LiFeP (space group P4/nmm, #129)
functional: vdW-DF-cx
average DOS within approximately ±0.4 eV of the Fermi level: 0.559 states/eV per atom

IrCo2Ni (space group P3m1)
functional: DFT-PBEsol
max. atomic spin moment ms: 1.739 μB